Formula, Space group, Theory, Calculated bandgap [eV]
CeIrAlH2, P63/mmc, r²SCAN, 0.0
MgGeIrO6, "P-31c, no. 163", HSE06, 1.6
Ba2Cu2Cm2Ti2O11, "P4/mmm, no. 123", HSE06, 2.4
Fe2Pd3Pt2, "Cmmm, no. 65", HSE06, 0.0
KBr2Cl4, "I-42d, no. 122", HSE06, 0.0
TaNiS5, Cmcm, HSE06, 0.0
NaLiMgSe2, "P3m1, no. 156", HSE06, 3.1
RbVOBr4, "C2, no. 5", HSE06, 1.9